First-principles data

1. Cd2MgZn5Te8 [Cm]: HSE calculated bandgap energy 2.0 eV